First-principles data

An O atom (bonded to 2 In and 2 Ga; 3.42 Å from the defect) at interstitial H (charge +1; as a hydroxyl; nearest metals In at 2.5 Å, Ga at 2.5 Å, Ga at 2.7 Å, Ga at 3.1 Å and Ga at 3.1 Å) in amorphous In-Ga oxide (In:Ga = 1:1) was studied in r2SCAN meta-GGA (remark: not checked against measurements; a learned potential made the glass; includes a lasting rearrangement of the glass; without the cell's charged background, about 0.2 eV higher per unit of positive charge; with the core hole its sign may differ), where its O 1s XPS binding energy shift (initial-state approximation) referenced to the mean of all O sites in the defect-free film equals 0.82 eV and its initial-state contribution to the O 1s binding energy shift, referenced to the same atom with no defect present equals 0.14 eV. Within r2SCAN meta-GGA, an O atom (bonded to 1 In, 1 Ga and 2 Zn; 3.67 Å from the defect) at an O vacancy with one H 4.0 Å away (charge -1; as H on metal; the missing O was bonded to 2 In and 2 Zn; the metals nearest to the vacant site are Ga at 1.6 Å, In at 1.6 Å, Zn at 2.1 Å, Ga at 3.2 Å and Zn at 3.4 Å) in amorphous oxide with a metal composition of In:Ga:Zn = 3:1:1 (remark: not checked against measurements; a learned potential made the glass; it may ionize in a larger cell; metals trap two of the electrons, and in HSE06 such forms are almost never as stable as charge +1; without the cell's charged background, about 0.2 eV higher per unit of positive charge; with the core hole its sign may differ) is found to have an O 1s XPS binding energy shift (initial-state approximation) referenced to the mean of all O sites in the defect-free film of 0.36 eV and an initial-state contribution to the O 1s binding energy shift, referenced to the same atom with no defect present of -0.04 eV. An O atom (bonded to 4 In; 2.56 Å from the defect) at an O vacancy holding one H (charge -1; as H on metal; the missing O was bonded to 4 In; nearest metals In at 2.0 Å, In at 2.0 Å, In at 2.5 Å, In at 2.5 Å and Zn at 3.4 Å) in amorphous In-Ga-Zn oxide (In:Ga:Zn = 10:1:1) was studied in r2SCAN meta-GGA (remark: not checked against measurements; a learned potential made the glass; it may ionize in a larger cell; metals trap two of the electrons, and in HSE06 such forms are almost never as stable as charge +1; without the cell's charged background, about 0.2 eV higher per unit of positive charge; with the core hole its sign may differ), where its O 1s XPS binding energy shift (initial-state approximation) referenced to the mean of all O sites in the defect-free film equals 0.26 eV and its initial-state contribution to the O 1s binding energy shift, referenced to the same atom with no defect present equals 0.09 eV. An O atom (bonded to 2 In and 2 Zn; 2.64 Å from the defect) at an O vacancy (charge +2; the missing O was bonded to 1 In and 3 Zn; nearest metals In at 1.9 Å, Zn at 2.2 Å, Zn at 2.6 Å, Zn at 3.0 Å and Zn at 3.3 Å) in amorphous In-Zn oxide (In:Zn = 1:1) was studied in r2SCAN meta-GGA (remark: not checked against measurements; a learned potential made the glass; includes a lasting rearrangement of the glass; without the cell's charged background, about 0.2 eV higher per unit of positive charge; with the core hole its sign may differ), where its O 1s XPS binding energy shift (initial-state approximation) referenced to the mean of all O sites in the defect-free film equals 0.27 eV and its initial-state contribution to the O 1s binding energy shift, referenced to the same atom with no defect present equals 0.53 eV. Within r2SCAN meta-GGA, an O atom (bonded to 2 Ga and 1 Zn; 2.72 Å from the defect) at interstitial H (charge -1; as H on metal; nearest metals Zn at 1.7 Å, Ga at 1.7 Å, Zn at 2.5 Å, Ga at 2.9 Å and Ga at 3.1 Å) in amorphous Ga-Zn-O with Ga:Zn = 5:1 (remark: not checked against measurements; a learned potential made the glass; usually not the lowest form at this charge; without the cell's charged background, about 0.2 eV higher per unit of positive charge; with the core hole its sign may differ) is found to have an O 1s XPS binding energy shift (initial-state approximation) referenced to the mean of all O sites in the defect-free film of -0.32 eV and an initial-state contribution to the O 1s binding energy shift, referenced to the same atom with no defect present of 0.00 eV. Within r2SCAN meta-GGA, an O atom (bonded to 1 Ga and 2 Zn; 3.22 Å from the defect) at an O vacancy (charge +2; the missing O was bonded to 2 Ga and 1 Zn; nearest metals Ga at 1.8 Å, Zn at 2.5 Å, Ga at 2.6 Å, Ga at 2.7 Å and Ga at 3.4 Å) in amorphous Ga-Zn-O with Ga:Zn = 1:1 (remark: not checked against measurements; a learned potential made the glass; includes a lasting rearrangement of the glass; without the cell's charged background, about 0.2 eV higher per unit of positive charge; with the core hole its sign may differ) is found to have an O 1s XPS binding energy shift (initial-state approximation) referenced to the mean of all O sites in the defect-free film of 0.14 eV and an initial-state contribution to the O 1s binding energy shift, referenced to the same atom with no defect present of 0.16 eV. Within r2SCAN meta-GGA, an O atom (bonded to 1 In, 1 Ga and 2 Zn; 3.43 Å from the defect) at an O vacancy holding one H (charge -1; as H on metal; the missing O was bonded to 2 In and 1 Zn; nearest metals In at 1.8 Å, In at 1.9 Å, Zn at 2.2 Å, Ga at 2.8 Å and Ga at 3.0 Å) in a-InGaZnO₄ (remark: not checked against measurements; a learned potential made the glass; the structure isn't a minimum in HSE06; it may ionize in a larger cell; metals trap two of the electrons, and in HSE06 such forms are almost never as stable as charge +1; without the cell's charged background, about 0.2 eV higher per unit of positive charge; with the core hole its sign may differ) is found to have an O 1s XPS binding energy shift (initial-state approximation) referenced to the mean of all O sites in the defect-free film of -0.10 eV and an initial-state contribution to the O 1s binding energy shift, referenced to the same atom with no defect present of -0.08 eV. An O atom (bonded to 2 In and 2 Zn; 3.78 Å from the defect) at interstitial H (charge -1; as a hydroxyl; nearest metals Zn at 2.5 Å, Zn at 2.5 Å, Zn at 2.7 Å, Ga at 2.8 Å and In at 3.1 Å) in amorphous oxide with a metal composition of In:Ga:Zn = 1:1:2 was studied in r2SCAN meta-GGA (remark: not checked against measurements; a learned potential made the glass; it may ionize in a larger cell; metals trap two of the electrons, and in HSE06 such forms are almost never as stable as charge +1; includes a lasting rearrangement of the glass; without the cell's charged background, about 0.2 eV higher per unit of positive charge; with the core hole its sign may differ), where its O 1s XPS binding energy shift (initial-state approximation) referenced to the mean of all O sites in the defect-free film equals -0.15 eV and its initial-state contribution to the O 1s binding energy shift, referenced to the same atom with no defect present equals -0.19 eV. An O atom (bonded to 2 In and 1 Ga; 2.65 Å from the defect) at interstitial H (charge -1; as H on metal; nearest metals Ga at 1.5 Å, In at 2.5 Å, Ga at 2.6 Å, Ga at 3.1 Å and In at 3.4 Å) in amorphous In-Ga-O with In:Ga = 2:1 was studied in r2SCAN meta-GGA (remark: not checked against measurements; a learned potential made the glass; usually not the lowest form at this charge; includes a lasting rearrangement of the glass; without the cell's charged background, about 0.2 eV higher per unit of positive charge; with the core hole its sign may differ), where its O 1s XPS binding energy shift (initial-state approximation) referenced to the mean of all O sites in the defect-free film equals -0.13 eV and its initial-state contribution to the O 1s binding energy shift, referenced to the same atom with no defect present equals 0.18 eV. Within r2SCAN meta-GGA, an O atom (bonded to 3 In; 3.24 Å from the defect) at an O vacancy (charge +2; the missing O was bonded to 1 In and 2 Ga; nearest metals Ga at 2.4 Å, In at 2.5 Å, Ga at 2.5 Å, In at 3.1 Å and Ga at 3.6 Å) in amorphous In-Ga-O with In:Ga = 1:2 (remark: not checked against measurements; a learned potential made the glass; includes a lasting rearrangement of the glass; without the cell's charged background, about 0.2 eV higher per unit of positive charge; with the core hole its sign may differ) is found to have an O 1s XPS binding energy shift (initial-state approximation) referenced to the mean of all O sites in the defect-free film of -0.30 eV and an initial-state contribution to the O 1s binding energy shift, referenced to the same atom with no defect present of 0.22 eV. Within r2SCAN meta-GGA, an O atom (bonded to 3 Ga; 2.83 Å from the defect) at an O vacancy holding one H (charge -1; as H on metal; the missing O was bonded to 1 In and 2 Ga; nearest metals Ga at 1.7 Å, Ga at 2.1 Å, Ga at 2.5 Å, In at 3.2 Å and In at 3.4 Å) in amorphous oxide with a metal composition of In:Ga:Zn = 1:2:1 (remark: not checked against measurements; a learned potential made the glass; metals trap two of the electrons, and in HSE06 such forms are almost never as stable as charge +1; includes a lasting rearrangement of the glass; without the cell's charged background, about 0.2 eV higher per unit of positive charge; with the core hole its sign may differ) is found to have an O 1s XPS binding energy shift (initial-state approximation) referenced to the mean of all O sites in the defect-free film of 0.40 eV and an initial-state contribution to the O 1s binding energy shift, referenced to the same atom with no defect present of 0.34 eV. An O atom (bonded to 3 In; 3.16 Å from the defect) at an O vacancy with one H 2.6 Å away (charge -1; as H on metal; the missing O was bonded to 2 In and 2 Zn; the metals nearest to the vacant site are Zn at 1.6 Å, In at 1.9 Å, In at 2.1 Å, Zn at 2.5 Å and Zn at 3.5 Å) in amorphous oxide with a metal composition of In:Ga:Zn = 2:1:1 was studied in r2SCAN meta-GGA (remark: not checked against measurements; a learned potential made the glass; metals trap two of the electrons, and in HSE06 such forms are almost never as stable as charge +1; without the cell's charged background, about 0.2 eV higher per unit of positive charge; with the core hole its sign may differ), where its O 1s XPS binding energy shift (initial-state approximation) referenced to the mean of all O sites in the defect-free film equals -0.43 eV and its initial-state contribution to the O 1s binding energy shift, referenced to the same atom with no defect present equals 0.04 eV. An O atom (bonded to 2 In and 2 Zn; 2.64 Å from the defect) at interstitial H (charge -1; as H on metal; nearest metals Zn at 1.7 Å, In at 2.0 Å, Zn at 2.8 Å, In at 3.3 Å and Zn at 3.4 Å) in amorphous oxide with a metal composition of In:Ga:Zn = 1:1:4 was studied in r2SCAN meta-GGA (remark: not checked against measurements; a learned potential made the glass; usually not the lowest form at this charge; without the cell's charged background, about 0.2 eV higher per unit of positive charge; with the core hole its sign may differ), where its O 1s XPS binding energy shift (initial-state approximation) referenced to the mean of all O sites in the defect-free film equals -0.25 eV and its initial-state contribution to the O 1s binding energy shift, referenced to the same atom with no defect present equals -0.27 eV. Within r2SCAN meta-GGA, an O atom (bonded to 1 In and 2 Ga; 1.77 Å from the defect) at interstitial H (charge +1; as a hydroxyl; nearest metals Ga at 2.3 Å, Ga at 2.5 Å, Ga at 2.6 Å, Ga at 2.7 Å and Ga at 2.9 Å) in amorphous In-Ga-O with In:Ga = 1:5 (remark: not checked against measurements; a learned potential made the glass; without the cell's charged background, about 0.2 eV higher per unit of positive charge; with the core hole its sign may differ) is found to have an O 1s XPS binding energy shift (initial-state approximation) referenced to the mean of all O sites in the defect-free film of 0.28 eV and an initial-state contribution to the O 1s binding energy shift, referenced to the same atom with no defect present of 0.44 eV. An O atom (bonded to 2 Ga and 1 Zn; 2.65 Å from the defect) at interstitial H (charge +1; as a hydroxyl; nearest metals Ga at 2.3 Å, Ga at 2.6 Å, Ga at 2.7 Å, Ga at 3.1 Å and Ga at 3.3 Å) in amorphous Ga-Zn-O with Ga:Zn = 2:1 was studied in r2SCAN meta-GGA (remark: not checked against measurements; a learned potential made the glass; includes a lasting rearrangement of the glass; without the cell's charged background, about 0.2 eV higher per unit of positive charge; with the core hole its sign may differ), where its O 1s XPS binding energy shift (initial-state approximation) referenced to the mean of all O sites in the defect-free film equals -0.83 eV and its initial-state contribution to the O 1s binding energy shift, referenced to the same atom with no defect present equals -0.19 eV. Within r2SCAN meta-GGA, an O atom (bonded to 1 Ga and 3 Zn; 3.29 Å from the defect) at an O vacancy holding one H (charge -1; as H on metal; the missing O was bonded to 1 Ga and 3 Zn; nearest metals Zn at 1.9 Å, Zn at 2.0 Å, Ga at 2.1 Å, Zn at 2.7 Å and Ga at 2.8 Å) in amorphous oxide with a metal composition of In:Ga:Zn = 1:3:6 (remark: not checked against measurements; a learned potential made the glass; metals trap two of the electrons, and in HSE06 such forms are almost never as stable as charge +1; without the cell's charged background, about 0.2 eV higher per unit of positive charge; with the core hole its sign may differ) is found to have an O 1s XPS binding energy shift (initial-state approximation) referenced to the mean of all O sites in the defect-free film of 0.87 eV and an initial-state contribution to the O 1s binding energy shift, referenced to the same atom with no defect present of 0.19 eV. An O atom (bonded to 3 Zn; 3.60 Å from the defect) at an O vacancy (charge +2; the missing O was bonded to 2 In and 1 Zn; nearest metals Zn at 2.3 Å, In at 2.3 Å, In at 2.8 Å, In at 3.1 Å and In at 3.2 Å) in amorphous In-Ga-Zn oxide (In:Ga:Zn = 2:1:3) was studied in r2SCAN meta-GGA (remark: not checked against measurements; a learned potential made the glass; without the cell's charged background, about 0.2 eV higher per unit of positive charge; with the core hole its sign may differ), where its O 1s XPS binding energy shift (initial-state approximation) referenced to the mean of all O sites in the defect-free film equals -0.53 eV and its initial-state contribution to the O 1s binding energy shift, referenced to the same atom with no defect present equals 0.05 eV. An O atom (bonded to 1 In and 2 Ga; 2.64 Å from the defect) at interstitial H (charge -1; as H on metal; nearest metals In at 1.8 Å, Ga at 2.1 Å, In at 2.7 Å, In at 2.9 Å and In at 3.3 Å) in amorphous In-Ga-O with In:Ga = 3:1 was studied in r2SCAN meta-GGA (remark: not checked against measurements; a learned potential made the glass; usually not the lowest form at this charge; without the cell's charged background, about 0.2 eV higher per unit of positive charge; with the core hole its sign may differ), where its O 1s XPS binding energy shift (initial-state approximation) referenced to the mean of all O sites in the defect-free film equals 0.19 eV and its initial-state contribution to the O 1s binding energy shift, referenced to the same atom with no defect present equals 0.13 eV. Within r2SCAN meta-GGA, an O atom (bonded to 3 In; to 3 In and 1 Ga without the defect; 2.87 Å from the defect) at an O vacancy with one H 4.2 Å away (charge -1; as H on metal; the missing O was bonded to 1 In and 2 Ga; the metals nearest to the vacant site are Zn at 1.7 Å, In at 1.8 Å, In at 2.3 Å, In at 2.4 Å and Ga at 3.5 Å) in amorphous oxide with a metal composition of In:Ga:Zn = 4:1:1 (remark: not checked against measurements; a learned potential made the glass; metals trap two of the electrons, and in HSE06 such forms are almost never as stable as charge +1; without the cell's charged background, about 0.2 eV higher per unit of positive charge; with the core hole its sign may differ) is found to have an O 1s XPS binding energy shift (initial-state approximation) referenced to the mean of all O sites in the defect-free film of -0.38 eV and an initial-state contribution to the O 1s binding energy shift, referenced to the same atom with no defect present of -0.13 eV. Within r2SCAN meta-GGA, an O atom (bonded to 4 In; 2.82 Å from the defect) at an O vacancy holding one H (charge +1; as H on metal; the missing O was bonded to 3 In; nearest metals In at 2.0 Å, In at 2.3 Å, In at 2.3 Å, Zn at 3.0 Å and In at 3.4 Å) in amorphous In-Zn-O with In:Zn = 5:1 (remark: not checked against measurements; a learned potential made the glass; without the cell's charged background, about 0.2 eV higher per unit of positive charge; with the core hole its sign may differ) is found to have an O 1s XPS binding energy shift (initial-state approximation) referenced to the mean of all O sites in the defect-free film of 0.43 eV and an initial-state contribution to the O 1s binding energy shift, referenced to the same atom with no defect present of 0.14 eV. Within r2SCAN meta-GGA, an O atom (neighbours Ga at 1.88 Å (which has 5 O), Zn at 1.94 Å (5 O), Zn at 2.03 Å (4 O), In at 2.31 Å (6 O); 2.54 Å from the defect) at interstitial H (charge -1; as H on metal; nearest metals Zn at 1.7 Å, Zn at 1.9 Å, In at 2.3 Å, Ga at 2.4 Å and Zn at 3.1 Å) in amorphous oxide with a metal composition of In:Ga:Zn = 5:1:3 (remark: not checked against measurements; a learned potential made the glass; usually not the lowest form at this charge; without the cell's charged background, about 0.2 eV higher per unit of positive charge; with the core hole its sign may differ) is found to have an O 1s XPS binding energy shift (initial-state approximation) referenced to the mean of all O sites in the defect-free film of -0.37 eV and an initial-state contribution to the O 1s binding energy shift, referenced to the same atom with no defect present of -0.56 eV. Within r2SCAN meta-GGA, an O atom (bonded to 1 In and 2 Ga; 3.01 Å from the defect) at an O vacancy (charge 0; the missing O was bonded to 1 In, 2 Ga and 1 Zn; nearest metals In at 1.6 Å, Ga at 1.6 Å, Ga at 2.7 Å, Zn at 3.1 Å and Ga at 3.2 Å) in amorphous oxide with a metal composition of In:Ga:Zn = 3:2:1 (remark: not checked against measurements; a learned potential made the glass; the structure isn't a minimum in HSE06; with the core hole its sign may differ) is found to have an O 1s XPS binding energy shift (initial-state approximation) referenced to the mean of all O sites in the defect-free film of 0.28 eV and an initial-state contribution to the O 1s binding energy shift, referenced to the same atom with no defect present of -0.02 eV. Within r2SCAN meta-GGA, an O atom (bonded to 3 In and 1 Zn; 2.74 Å from the defect) at an O vacancy holding one H (charge -1; as H on metal; the missing O was bonded to 4 Zn; nearest metals Zn at 1.6 Å, Zn at 1.6 Å, Zn at 1.8 Å, Zn at 2.1 Å and Zn at 3.3 Å) in amorphous In-Zn oxide (In:Zn = 1:2) (remark: not checked against measurements; a learned potential made the glass; it may ionize in a larger cell; metals trap two of the electrons, and in HSE06 such forms are almost never as stable as charge +1; without the cell's charged background, about 0.2 eV higher per unit of positive charge; with the core hole its sign may differ) is found to have an O 1s XPS binding energy shift (initial-state approximation) referenced to the mean of all O sites in the defect-free film of -0.28 eV and an initial-state contribution to the O 1s binding energy shift, referenced to the same atom with no defect present of -0.21 eV. An O atom (bonded to 4 Zn; to 5 Zn without the defect; 3.02 Å from the defect) at interstitial H (charge +1; as a hydroxyl; nearest metals Zn at 2.5 Å, Zn at 2.5 Å, Zn at 2.6 Å, Zn at 2.8 Å and Zn at 2.9 Å) in amorphous Ga-Zn-O with Ga:Zn = 1:5 was studied in r2SCAN meta-GGA (remark: not checked against measurements; a learned potential made the glass; includes a lasting rearrangement of the glass; without the cell's charged background, about 0.2 eV higher per unit of positive charge; with the core hole its sign may differ), where its O 1s XPS binding energy shift (initial-state approximation) referenced to the mean of all O sites in the defect-free film equals 0.27 eV and its initial-state contribution to the O 1s binding energy shift, referenced to the same atom with no defect present equals 0.09 eV.